Mg₂SnS₃ (No. 164) was studied in DFT-PBEsol, where its bulk modulus B equals 71 GPa.